formula; symmetry; system; functional; remark; result
the gas-phase dissociative ionization e⁻ + TeI → Te⁺ + I + 2 e⁻; -; -; ωB97M-V//ωB97X-D3(BJ); not checked against measurements; thermochemical threshold energy at 0 K 10.69 eV
amorphous In-Ga-Zn oxide (In:Ga:Zn = 1:4:1); -; "In atom (bonded to 5 O; 3.36 Å from the defect) at an O vacancy (charge 0; the missing O was bonded to 1 In and 2 Ga; nearest metals Ga at 1.3 Å, Ga at 1.6 Å, In at 2.2 Å, In at 3.4 Å and Ga at 3.4 Å)"; LAK on r2SCAN geometries; "such values missed their lab check, which had only other elements; a learned potential made the glass"; quadrupole coupling C_Q of ¹¹⁵In 232 MHz
gaseous Rh(allyl)(CO)3; -; -; PBE0-D3(BJ); -; "shortest Rh-C distance (centre to ligand) 1.905 Å; longest Rh-C distance (centre to ligand) 2.204 Å; intrinsic atomic orbital charge on the central Rh 0.65 e; Bader charge on the central Rh 0.48 e"
hafnium vacancy on the Al/Hf-terminated (111) face of HfAl in the CrB structure; -; ideal cut, lowest-energy termination; PBEsol; "not checked against measurements; its lowest form is Al vacancy plus Al on Hf's site"; effective formation energy (against the bulk, stoichiometric crystal at 300 °C) 0.77 eV
Si; #227; tin replacing silicon at the Shockley partial of 90° character, Burgers vector 1/6⟨112⟩, line along ⟨110⟩, glide plane (111), core structure: glide set, with the single-period reconstruction, one defect per 15.4 Å of line; HSE06 on r2SCAN geometries; not checked against measurements; "most stable charge state (at the core, Fermi level at mid-gap) 0.00 e; most stable charge state (in the bulk, Fermi level at mid-gap) 0.00 e"
initially pristine α-Al2O3(0001) after substitution of 2 F for each of 5.1 O atoms per nm²; -; 1.37 nm² cell; HSE06//r2SCAN+rVV10; -; "highest occupied level of the slab's upper half (relative to vacuum) -9.15 eV; lowest unoccupied level of the slab's upper half (relative to vacuum) -2.01 eV"
NiO(100) at zero adsorbate coverage; -; reaction Ni* + 2 HCl(g) + 2 NMe3(g) → Ni vacancy holding 2 H + NiCl2(NMe3)2(g) at a top Ni atom (originally bonded to 5 O), 1.38 nm² cell; rev-vdW-DF2//r2SCAN+rVV10; not checked against measurements; overall reaction energy per atom removed -1.97 eV
amorphous ternary oxide containing indium and zinc in a mole ratio of 1 to 3; -; "O atom (bonded to 4 Zn; 2.85 Å from the defect) at an O vacancy (charge 0; the missing O was bonded to 1 In and 3 Zn; nearest metals In at 1.7 Å, Zn at 1.8 Å, Zn at 1.9 Å, Zn at 2.3 Å and Zn at 3.4 Å)"; LAK on r2SCAN geometries; "such values missed their lab check; a learned potential made the glass"; quadrupole coupling C_Q of ¹⁷O 2.40 MHz
TiN(111) with 1 ML NH on the next N sites and adsorbed PH3; -; coverage 1.08 per nm², intact; vdW-DF2; "not checked against measurements; an idealized termination"; adsorption energy (negative if bound) -0.21 eV
Si1 Ti1; #62; -; r2SCAN; not checked against measurements; bulk ballistic conductance per area at 300 K (along [010]) 0.251 ×10¹⁵ S/m²
amorphous 2:1:1 indium-gallium-zinc oxide; -; defect-free, quenched sample 6; r2SCAN ΔSCF; "such values missed their lab check; a learned potential made the glass"; "change in the mean binding-energy difference O 1s less In 3d (relative to crystalline In2O3) 0.09 eV; change in the mean binding-energy difference O 1s less Ga 2p (relative to crystalline β-Ga2O3) -0.34 eV; change in the mean binding-energy difference O 1s less Zn 2p (relative to crystalline ZnO) -0.50 eV"
reaction Si2* → 2 Si* on Si-terminated MnP-type RhSi(011) (axes b < a < c); -; -; r2SCAN+rVV10//rev-vdW-DF2; not checked against measurements; reaction energy (each species adsorbed separately) -0.50 eV
methylated amorphous SiO2 with 2.8 Si-CH3/nm² and 1.4 OH/nm² (model of SiOCH); -; "reaction [C4H10O3Si]H* + Ru(EtCp)2 → [C4H10O3Si]Ru(EtCp)* + EtCpH (Ru(EtCp)2 = bis(ethylcyclopentadienyl)ruthenium) at a full inhibitor layer of butyltrihydroxysilane (bound by Si(nBu)(OH)3 → SiC4H11O3* + H*; 2.8 per nm²), 1.45 nm² cell, gas at 10 Pa"; transition-state theory on r2SCAN+rVV10; "not checked against measurements; one patch of a glass that a learned potential made; the slab may have a lower form; with estimated vibrations"; "log10 of the rate constant of desorption of the gaseous product in s⁻¹ (250 °C) 5.3; log10 of the reaction probability per collision (250 °C) -20.6"
wurtzite AlN; #186; Au_Al center, charge -2, no free-carrier scattering, 1e20 defects/cm³, averaged over directions; PBEsol (partly with r2SCAN force constants) + T-matrix and Boltzmann transport; "the same calculation in r2SCAN missed its lab check on dopants that give free carriers; may not be converged in the phonon mesh; from a small supercell, whose images affect the defect strongly; rough, as an atom is too loosely held to be harmonic"; lattice thermal conductivity at 300 K (with only the defect's mass change) 111 W/(m K)
formation of the SiH3⁺ fragment ion via e⁻ + In(SiH3) → In + SiH3⁺ + 2e⁻ in the gas phase; -; -; CCSD(T)//ωB97X-D3(BJ); not checked against measurements; thermochemical threshold energy at 0 K 10.12 eV
dissociative ionization of gaseous ZrCl3(O2CH) into ZrCl2(O2CH) + Cl⁺ + 2 e⁻ by electron impact; -; -; PBE0-D3(BJ)//ωB97X-D3(BJ); not checked against measurements; thermochemical threshold energy at 0 K 17.62 eV
Co1 Ga5 Y1; #123; r2SCAN structure; PBEsol + Boltzmann transport with a constant mean free path; not checked against measurements; "transverse orbital magnetoresistance Δρ/ρ (averaged over three axes, with field times mean free path at 100 T nm) 1.3 %; transverse orbital magnetoresistance Δρ/ρ (averaged over three axes, with field times mean free path at 1000 T nm) 37 %; longitudinal orbital magnetoresistance Δρ/ρ (averaged over three axes, with field times mean free path at 100 T nm) 0.42 %; longitudinal orbital magnetoresistance Δρ/ρ (averaged over three axes, with field times mean free path at 1000 T nm) 9.0 %"
pristine Ru(0001); -; reacted Sn(NMe2)4 (split into C6H18N3Sn (on Ru) and C2H6N (on Ru)), coverage 0.99 per nm²; r2SCAN on r2SCAN+rVV10 geometries; other products may be lower; work function with the adsorbate 3.36 eV
gaseous NiCl2(cod); -; name: dichloro(1,5-cyclooctadiene)nickel; ωB97M-V//ωB97X-D3(BJ); -; ground-state spin multiplicity 3
SiO2 on Si(110); -; Si dangling bond (backed by three Si, a centre of the Pb family) near the interface, 0.7 Å into the Si from interface 2, total charge 0, reaction: Si• + HF → Si-F + H; HSE06; "one path at one site in one model; the released atom ends up bonded, not free; an end point may not be fully relaxed; more than one step, with one saddle converged; not checked against measurements"; reverse barrier 1.01 eV
interstitial hydrogen in amorphous indium gallium oxide (In:Ga = 1:1); -; 180-atom sample no. 7; HSE06 (relaxed in HSE06) + transition-state theory with r2SCAN prefactors; "a learned potential made the glass; the activation energy is too high, to judge by measurements"; "activation energy of the defect's diffusivity (charge +1, 100 to 400 °C) 1.64 eV; log10 of the diffusivity's Arrhenius prefactor in cm²/s (charge +1, 100 to 400 °C) -0.8"
Al3 N4 Y1; #8; Cu_Al center, an ordered alloy, on the 2a site with 4 N neighbours at a mean 1.96 Å; DD-RSH-CAM; -; "distance from the Cu atom to its nearest neighbour, N (charge -2) 2.03 Å; displacement of the Cu atom from the lattice site (charge -2) 0.48 Å"
wurtzite GaN; -; V_Ga–O_N center, charge -2, Cs symmetry; r2SCAN; -; "mean distance from O to 3 Ga neighbours (for the defect's O) 1.903 Å; net spin moment 0 μB"
gas-phase dissociation InMe2(NH2)⁺ → InMe2 + NH2⁺; -; -; ωB97M-V//ωB97X-D3(BJ); not checked against measurements; dissociation energy at 0 K 6.35 eV
amorphous 2:1:2 indium-gallium-zinc oxide; -; "O atom (bonded to 2 In and 1 Zn; 3.93 Å from the defect) at interstitial H (charge -1; as H on metal; nearest metals Zn at 1.5 Å, Zn at 1.9 Å, Zn at 2.3 Å, In at 2.7 Å and Zn at 3.3 Å)"; HSE06 on r2SCAN geometries; "such values missed their lab check; a learned potential made the glass; usually not the lowest form at this charge; includes a lasting rearrangement of the glass; the sign means little, as η is near 1"; quadrupole coupling C_Q of ¹⁷O 4.78 MHz
Si dangling bond (backed by three O) with added SH near the interface of SiO2 on the polar faces of 4H-SiC; -; 4.6 Å into the amorphous SiO2 from interface 1, the Si face, (0001), of 4H-SiC against SiO2; HISS; "one site in one model; the site was built around H, so may be tight; a lower structure may be missing; not checked against measurements"; "passivation reaction energy (negative if exothermic) exchanging atoms with orthorhombic S8 and H2 molecules (Fermi level at mid-gap of 4H-SiC) -1.90 eV; passivation reaction energy (negative if exothermic) from H2S, releasing 1/2 H2 (Fermi level at mid-gap of 4H-SiC) -1.40 eV"
the gas-phase reaction Rh(EtCp)(chd) → Rh(chd) + EtCp; -; chd: 1,3-cyclohexadiene; a collision-limit estimate on ωB97M(2)//PBE0-D3(BJ) with Lindemann falloff; "not checked against measurements; far from the other functionals; a structure keeps a stray imaginary mode"; log10 of an upper bound on the rate constant in s⁻¹ (300 °C, in 100 Pa of N2) -23.1
dissociation of adsorbed cyclo[CH(SiCl2)CHCHCHCH] into adsorbed Cp and adsorbed SiCl2 on Ru/Si-terminated CsCl-type RuSi(110); -; -; rev-vdW-DF2; not checked against measurements; reaction energy (each species adsorbed separately) 0.37 eV
silicon-rich amorphous SiN:H containing 13 at.% hydrogen (modeled as Si52N56H16); -; reaction Si-Si + HF → Si-F + H-Si of one molecule with one Si-Si bond, at one 2.41 Å bond picked as typical, with the attacked Si bonded to 1 H, 2 N and 1 Si, and the leaving Si to 3 N and 1 Si at angles of 107°, 110° and 111° to the bond; transition-state theory on r2SCAN+rVV10; "not checked against measurements; the glass is a bond-switching model; other bonds change too; may be several orders of magnitude too high; no tunnelling or back reaction"; "log10 of the rate constant in s⁻¹ (once the molecule is beside the bond, 25 °C) -12.3; log10 of the rate per bond in s⁻¹ (in equilibrium with the gas at 1 bar, 25 °C) -18.1"
Σ57 (871)[-111] symmetric tilt grain boundary in fcc Ir; -; -; RPBE; not checked against measurements; work of separation 3.84 J/m²
Ta(CH3)2Cl2 on the Al-terminated (110) surface of Al3Ta; -; -; r2SCAN+rVV10//rev-vdW-DF2; the same calculation in rev-vdW-DF2 missed its lab check; formation energy (against Ta(s), CH4(g), HCl(g) and H2(g)) -2.06 eV
N1 Ti2; #136; Ni hopping between interstitial positions; optB86b-vdW on r2SCAN geometries; not checked against measurements; "migration barrier (along [001]) 0.50 eV; migration barrier (in all three dimensions) 2.94 eV; solution energy at the highest saddle (against bulk Ni) 2.79 eV"